First-principles data

At the harmonic transition-state theory on r²SCAN+rVV10//rev-vdW-DF2 level, the dissociation of adsorbed SiH4 into adsorbed SiH3 and H on CO-precovered Co/Si-terminated CoSi(100) (3.4 CO/nm²) (1.17 nm² surface supercell) (remark: the same calculation in rev-vdW-DF2 missed its lab check on clean surfaces' barriers; the slab's lower magnetic state isn't used) shows a log10 of the reverse rate constant in s⁻¹ at 300 °C, per site at unit coverages of 8.7 and a decadic logarithm of the reactive sticking coefficient at 300 °C in the absence of blocking by the layer of 0.0.
According to harmonic transition-state theory on optB88-vdW//rev-vdW-DF2, the reaction HI* → H* + I* on Ru(0001) precovered with 1.3 dmpd per nm² (1.59 nm² cell, dmpd: 2,4-dimethylpentadienyl) (remark: the same calculation in rev-vdW-DF2 missed its lab check on clean surfaces' barriers; the saddle is mainly another motion than the bond's breaking) has a log10 of the reverse rate constant in s⁻¹ at 300 °C, per site at unit coverages of -7.6.